Simulation summary

r2SCAN on r2SCAN+rVV10 geometries run on α-cristobalite SiO2(101) with 4.9 single silanols per nm², C atom (in C10H18HfNO; bonded to H, O and 2 C) of the adsorbed product of the step O-Hf(C5H5)(NMe2)2* + iPrOH → O-Hf(C5H5)(NMe2)(OiPr)* + HNMe2 (earlier: HfCp(NMe2)3 binds at O-H and loses NMe2 as HNMe2), coverage 0.61 per nm² (remark: the product may have lower forms) finished: initial-state Bader charge of C (no core hole) = 0.54 e, Bader charge on C in the core-hole state, including the charge of the hole = -0.55 e, Bader electron gain ΔN of the adsorbate in response to core ionization (overestimates the transferred charge) = 0.08
r2SCAN on r2SCAN+rVV10 geometries run on O(2×2)/Ru(0001) surface with hcp-site O at 1/4 ML coverage, C atom (bonded to 3 H and Si; C-Si 1.87 Å) of intact adsorbed SiMe3(NMe2), surface coverage 0.99 nm⁻² finished: initial-state Bader charge of C (no core hole) = -0.80 e, Bader charge on C in the core-hole state, including the charge of the hole = -1.45 e, Bader electron gain ΔN of the adsorbate in response to core ionization (overestimates the transferred charge) = 0.39